{"formula": "O-site N dopant in amorphous InGaZnO (In/Ga/Zn = 1/3/2)", "case": "at an O site originally bonded to Ga at 1.89 Å, Zn at 1.99 Å, Zn at 1.99 Å, Zn at 2.00 Å", "xc": "HISS", "remark": "a learned potential made the glass; not checked against measurements, and a related check on crystals missed; one site in one model", "V_O filling energy per ½N2 (charge 0 vacant, -1 occupied, εF at the CBM, negative if energy is released) [eV]": -0.54, "V_O filling energy per ½N2 (charge +2 vacant, -1 occupied, εF at the CBM, negative if energy is released) [eV]": -0.99}
{"formula": "Si on the Ti site at the (131) twin boundary in C54 TiSi2", "case": "substituting on the most compressed Ti site, one antisite atom per 0.73 nm², with a the shortest axis and c the longest", "xc": "DFT (r2SCAN)", "remark": "not checked against measurements", "energy change on moving the solute from a substitutional site in bulk TiSi2 to the segregation site [eV]": -0.13}
{"formula": "amorphous In-Ga-Zn oxide (In:Ga:Zn = 4:1:1)", "case": "In atom (with a share of the trapped electrons; neighbours O at 2.04, 2.14, 2.17 and 2.21 Å; nearest metal In at 3.14 Å; 1.96 Å from the defect) at an O vacancy (charge 0; the missing O was bonded to 4 In; nearest metals In at 1.6 Å, In at 2.0 Å, In at 2.2 Å, In at 2.6 Å and Ga at 3.7 Å)", "xc": "r2SCAN ΔSCF", "remark": "not checked against measurements; a learned potential made the glass; it may ionize in a larger cell", "In 3d core-level binding energy shift relative to the In average in the defect-free film [eV]": -0.42}
{"formula": "gaseous ScH2(OH)", "case": "name: dihydrido(hydroxo)scandium", "xc": "ωB97M-V without VV10//ωB97X-D3(BJ)", "permanent dipole moment [D]": 2.19}
{"formula": "tetragonal PbTiO3", "sg": "P4mm", "case": "Cr on Ti's site", "xc": "DFT (r2SCAN)", "Bader charge on Cr for defect charge state q = +2 [e]": 2.24, "Bader charge on Cr for defect charge state q = +1 [e]": 2.16, "Bader charge on Cr for defect charge state q = 0 [e]": 2.03, "Bader charge on Cr for defect charge state q = -1 [e]": 1.85}
{"formula": "ferroelectric orthorhombic hafnium dioxide", "case": "Mg substitutional on Hf (Mg_Hf)", "xc": "DD-RSH-CAM", "shortest Mg–O bond length, q = -2 [angstrom]": 2.05, "displacement of Mg from the lattice site in charge state -2 [angstrom]": 0.12}
{"formula": "molecular N2 interstitial defect in a-Ga2O3", "case": "at a site beside a void where it rests at charge 0 as an N2 molecule, with N bonded to no metal, and N bonded to no metal, Fermi level at the conduction band minimum, against N2 gas", "xc": "HISS", "remark": "a learned potential made the glass; not checked against measurements; without dispersion; one site in one model", "formation energy in charge state 0 [eV]": 1.84}
{"formula": "FeH(CO) → Fe(CO) + H (gas phase)", "xc": "CCSD(T)//ωB97X-D3(BJ)", "remark": "not checked against measurements; a ground state's spin is unsure", "bond dissociation energy (BDE) at 0 K [eV]": 3.23}
{"formula": "a-GaZnO (Ga:Zn = 2:1)", "case": "Ga atom (with a share of the trapped electrons; neighbours O at 1.91, 2.02 and 2.04 Å; nearest metal Zn at 2.63 Å; 1.41 Å from the defect) at an O vacancy holding one H (charge -1; as H on metal; the missing O was bonded to 2 Ga and 1 Zn; nearest metals Ga at 1.4 Å, Zn at 1.5 Å, Ga at 2.1 Å, Zn at 3.1 Å and Ga at 3.3 Å)", "xc": "LAK ΔSCF on r2SCAN geometries", "remark": "not checked against measurements; a learned potential made the glass; metals trap two of the electrons, and in HSE06 such forms are almost never as stable as charge +1; without the cell's charged background, about 0.2 eV higher per unit of positive charge", "Ga 2p core-level binding energy shift relative to the Ga average in the defect-free film [eV]": -0.82}
{"formula": "polar o-phase (Pca21) ZrO2 (010) film with 6 layers of metal ions and vacuum on both sides", "case": "polar axis c, with 4 H2O taken up on each face per 27 Å² cell", "xc": "r2SCAN+rVV10", "remark": "not checked against measurements; some molecules are loosely bound and turn easily; sensitive to the arrangement of H", "layer-resolved ECoN, cation layer 1 from the higher-E_vac surface": 6.8, "layer-resolved ECoN, cation layer 2 from the higher-E_vac surface": 6.8, "layer-resolved ECoN, cation layer 3 from the higher-E_vac surface": 6.7, "layer-resolved ECoN, cation layer 4 from the higher-E_vac surface": 6.7, "layer-resolved ECoN, cation layer 5 from the higher-E_vac surface": 6.2, "layer-resolved ECoN, cation layer 6 from the higher-E_vac surface": 7.5}
{"formula": "F⁻ production by DEA to gas-phase BF2(NH2) with BF(NH2) as the neutral fragment", "xc": "r2SCAN-D4//ωB97X-D3(BJ)", "remark": "not checked against measurements", "0 K thermochemical threshold energy [eV]": 3.83}
{"formula": "silicon carbide", "sg": "P63mc", "case": "slip by [0001] on (10-10), between atomic planes 1.78 Å apart", "xc": "LDA on r2SCAN geometries", "remark": "not checked against measurements", "unstable stacking energy, atoms relaxed only perpendicular to the fault plane [mJ/m²]": 4492}
{"formula": "amorphous InGaZnO4 of low density (4.75 g/cm³)", "case": "In atom (bonded to 5 O at 2.05 to 2.21 Å), defect-free, quenched sample 1", "xc": "DFT (r2SCAN)", "remark": "such values missed their lab check, which had only other elements; a learned potential made the glass", "quadrupole coupling constant C_Q of ¹¹⁵In [MHz]": 306, "asymmetry parameter η of the electric field gradient tensor": 0.80}
{"formula": "zinc-blende SiGe", "sg": "F-43m", "case": "Sn on Ge's site next to interstitial H, an ordered alloy, charge -1, atom: Sn with 4 Si at 2.56 to 2.72 Å, part of the defect", "xc": "PBEsol ΔSCF on r2SCAN geometries", "remark": "such values missed their lab check, which had only other elements; the reference defect: metastable, as the same atoms form a lower defect; one k-point can split like atoms by about 0.3 eV", "Sn 3d core-level shift with respect to Sn_Ge in the 0 charge state [eV]": -0.64}
{"formula": "Hf2=O• dangling bond near the a-HfO2/1L WS2 interface", "case": "1.4 Å into the amorphous HfO2 from interface 2", "xc": "HSE06+D3(BJ)", "remark": "one site in one model; one charge is only metastable; this method missed its lab check", "Et − EV (0/-1, ML WS2) [eV]": -0.08}
{"formula": "bimolecular gas-phase exchange TiF4 + AlH3 → TiHF3 + AlH2F", "xc": "PBE0-D3(BJ)//ωB97X-D3(BJ)", "remark": "not checked against measurements", "molar reaction enthalpy ΔrH at T = 298 K [kJ mol⁻¹]": 13.4}
{"formula": "SiH(NMe2)3 adsorbed on hydroxylated hexagonal La2O3(0001), with 10.0 OH per nm²", "case": "coverage 0.83 per nm², intact", "xc": "ωB97M-V//r2SCAN+rVV10", "remark": "not checked against measurements; one of several forms of this termination; the surface is metastable, as it has a lower form", "adsorption energy (negative if bound) [eV]": -0.88}
{"formula": "Al_Ga + H near the interface of amorphous HfO2 on amorphous InGaZnO4", "case": "1.0 Å into the amorphous InGaZnO4 from interface 1", "xc": "DFT (r2SCAN)", "remark": "one site in one model; not checked against measurements", "H dissociation energy to interstitial H 5.8 Å into a-InGaZnO4, EF at the VBM of a-InGaZnO4 [eV]": 0.42, "binding energy relative to interstitial H 5.8 Å into amorphous InGaZnO4, bound positive, midgap Fermi level of amorphous InGaZnO4 [eV]": 0.42, "hydrogen binding energy with respect to interstitial H 5.8 Å into amorphous InGaZnO4 (positive = bound), Fermi level at the conduction-band minimum of amorphous InGaZnO4 [eV]": 0.42}
{"formula": "thermal ALD of molybdenum films on Mo(110) from MoF6, with (CH3)3CNH2 as the second reactant", "case": "doses: 10 Pa for 2 s then 100 Pa for 10 s, with 5 s purges", "xc": "a mean-field microkinetic model on RPBE//rev-vdW-DF2 (worse than guessing on published processes)", "remark": "this model missed its lab check; no growth of Mo, with solid MoF3 favoured; that may be false, as this functional puts deposition too far uphill", "net growth per cycle of molybdenum at a deposition temperature of 100 °C [atoms/nm²]": 0.00, "net growth per cycle of molybdenum at a deposition temperature of 200 °C [atoms/nm²]": 0.00, "net growth per cycle of molybdenum at a deposition temperature of 300 °C [atoms/nm²]": 0.00, "net growth per cycle of molybdenum at a deposition temperature of 400 °C [atoms/nm²]": 0.00}
{"formula": "B4 zinc(II) oxide", "case": "In–vacancy complex (In_Zn–V_Zn), charge 0, spin 1/2, about C1 symmetry, nucleus: Zn with 4 O at 1.92 to 2.01 Å, 2.01 Å from the atom with the most spin", "xc": "hybrid DFT (HSE06)", "remark": "the isotropic part lacks core polarization", "⁶⁷Zn HFC tensor eigenvalue of least magnitude [MHz]": -13.0, "⁶⁷Zn principal hyperfine coupling constant (intermediate in magnitude) [MHz]": -18.9, "⁶⁷Zn principal hyperfine coupling constant (largest in magnitude) [MHz]": -20.0}
{"formula": "Si(100)-(2×1):Cl with one Cl per dimer Si atom", "case": "one impact of a neutral 50 eV Ar atom, incident along the normal, on a line that passes 0.51 Å from Cl 1.9 Å above the top and 0.27 Å from Si at the top, slab at 0 K", "xc": "r2SCAN molecular dynamics", "remark": "not checked against measurements; one trajectory, not a mean", "number of the slab's bonds left broken (between the atoms that remain, after relaxing)": 3, "number of new bonds in the slab (between the atoms that remain, after relaxing)": 3}
{"formula": "transition state of the gas-phase reaction HfCpCl3 + cyclo[NHSiH2NHSiH2] → Hf(cyclo[NSiH2NHSiH2])Cl3 + CpH", "case": "singlet path; second reactant: a molecular model of a silazane ring of two Si; surface modeled: silicon nitride", "xc": "ωB97X-D3(BJ)", "incipient H–C bond distance [angstrom]": 1.33, "Mayer bond order of the developing hydrogen–carbon bond": 0.57}
{"formula": "isolated neutral In–Lu atom pair", "case": "lowest electronic state found, the interaction energy over the bare nuclei's repulsion", "xc": "scalar-relativistic r2SCAN", "remark": "not checked against measurements", "screening function χ at an internuclear separation of 1.5 Å": 0.000994, "screening function χ at an internuclear separation of 1.6 Å": 0.000718, "screening function χ at an internuclear separation of 1.8 Å": 0.000369, "screening function χ at an internuclear separation of 2 Å": 0.000166, "screening function χ at an internuclear separation of 2.2 Å": 4.46e-05, "screening function χ at an internuclear separation of 2.4 Å": -2.84e-05}
{"formula": "an isolated pair of neutral Si and Ba atoms", "case": "lowest electronic state found, spin-unrestricted", "xc": "scalar-relativistic CCSD(T)", "remark": "unlike r2SCAN's", "difference between the numbers of majority- and minority-spin electrons at 0.6 Å": 4, "difference between the numbers of majority- and minority-spin electrons at 2.4 Å": 0.00}
{"formula": "aqueous oxidation of the Si-Si bond of Si(OSiH3)(SiH3)2-SiH3 (a cluster model of silicon under its native oxide) by HO2⁻", "case": "3 further explicit waters, etchant at 1 mol/L, an alternative to the lowest path found, multistep oxidation", "xc": "PBE0-D3(BJ)/SMD//B3LYP-D4", "remark": "this method missed its lab check", "Gibbs free energy barrier at 25 °C (largest rise from the reactants or any preceding minimum) [kJ mol⁻¹]": 36.1}
{"formula": "gaseous MoO(NMe2)2⁻", "case": "doublet, anion of: bis(dimethylamido)oxomolybdenum", "xc": "r2SCAN-D4//ωB97X-D3(BJ)", "E_elec(S = 3/2) − E_elec(S = 1/2) [eV]": 0.16}
{"formula": "gaseous Zn(tBu)Cl", "xc": "PBE0-D3(BJ)", "Zn-L bond length (L bound through C) [angstrom]": 1.951, "Zn-L bond length (L bound through Cl) [angstrom]": 2.098, "IAO atomic charge at the Zn center [e]": 1.18, "central-atom Zn charge from Bader charge analysis [e]": 0.90}
{"formula": "gas-phase reaction ScCl3 + HCOOH → Sc(HCOO)Cl2 + HCl", "xc": "transition-state theory with Eckart tunneling on r2SCAN-D4//ωB97X-D3(BJ)", "remark": "the same calculation in ωB97M-V missed its lab check on rates; in ωB97M-V at 300 °C it's limited by collisions, so only an upper bound; overstated, as the saddle lies below the reactants", "log₁₀[k∞(100 °C)/(cm³ molec⁻¹ s⁻¹)]": -9.4, "log₁₀[k∞(200 °C)/(cm³ molec⁻¹ s⁻¹)]": -9.4, "log₁₀[k∞(300 °C)/(cm³ molec⁻¹ s⁻¹)]": -9.3, "log₁₀[k∞(400 °C)/(cm³ molec⁻¹ s⁻¹)]": -9.3}
{"formula": "wurtzite GaN with 16.7% Gd on the cation sublattice", "case": "(0001) film at +3% biaxial strain, one quasi-random Ga40Gd8N48 cell", "xc": "DFT (LDA)", "remark": "not checked against measurements", "lattice parameter a [angstrom]": 3.360, "c-axis length [angstrom]": 5.099}
{"formula": "gaseous WOBr3", "case": "10 Pa in 100 Pa of N2", "xc": "unimolecular rate theory on ωB97M-V//PBE0-D3(BJ)", "remark": "this method missed its lab check on main-group rates; a ground state's spin is unsure", "log10 of the upper limit to the total single-step unimolecular decomposition rate in s⁻¹ at 100 °C": -23.9, "log10 of the upper limit to the total single-step unimolecular decomposition rate in s⁻¹ at 200 °C": -15.8, "log10 of the upper limit to the total single-step unimolecular decomposition rate in s⁻¹ at 300 °C": -10.6, "log10 of the upper limit to the total single-step unimolecular decomposition rate in s⁻¹ at 400 °C": -7.2, "temperature giving an upper bound of 0.01 s⁻¹ on the total first-order rate constant for one-step unimolecular decomposition [°C]": 650}
{"formula": "orthorhombic Pca2_1 ZrO2 with La and Ti on 6.25% and 3.12% of the cation sites and compensating V_O on 1.56% of the O sites", "case": "stress-free, one quasi-random Zr29La2TiO63 cell, uniform polarization reversal with the polar and spacer layers swapping roles", "xc": "r2SCAN+rVV10", "mean displacement of the anion sublattice relative to the cation sublattice [angstrom]": 0.519, "effective charge of an anion over its travel [e]": -1.97}
{"formula": "Si at the fcc Cu Σ5 (310)[001] symmetric tilt GB", "case": "one solute atom per 0.81 nm²", "xc": "RPBE", "remark": "the same calculation in r2SCAN missed its lab check", "ΔE_seg for the most stable segregation site, bulk Cu substitutional reference (negative = attractive) [eV]": -0.31}